Simulation summary

- tetragonal BaO2 (I4/mmm): GW (G₀W₀@PBE) calculated band gap 3.90 eV
- Sb2Sn2Sr (No. 164), keeping the SrZn2Sb2 lattice: PBE+D3(BJ) density of states within about 0.2 eV of the Fermi level 0.385 states/eV per atom